crystal; symmetry; case; method; result
δ′-Ti2N; I41/amd; +1.5% (110) biaxial strain; DFT-PBEsol; theoretical energy band gap 0.00 eV
CrAl2; Pnma; ↑↓↑↓ spin stacking of (010) planes; DFT-PBEsol; mean atomic volume 13.9 Å³/atom
Sc5AlB2N8; P3m1; at 3 GPa; DFT-r2SCAN; "a-axis lattice constant 3.286 Å; ρ_calc 3.394 g/cc; mean nearest-neighbor separation 1.853 Å; average distance from the Sc site to its 4 nearest neighbors 2.050 Å"
VNi3; P63/mmc; -; DFT-HSE06; "DOS near E_F (about ±0.2 eV) 0.488 states/eV per atom; shear modulus (VRH average) 103.5 GPa; Young's modulus E in the Hill approximation 271.3 GPa; C11 421.8 GPa; C12 171.0 GPa; C13 136.4 GPa"